* underdense amorphous InGaZnO4 of density 5.53 g/cm³, Zn atom (bonded to 5 O at 1.94 to 2.18 Å), no defects, quench #5: DFT (r2SCAN) (remark: such values missed their lab check; a learned potential made the glass; the sign means little, as η is near 1) ⁶⁷Zn quadrupolar coupling constant C_Q -18.6 MHz, EFG tensor asymmetry 1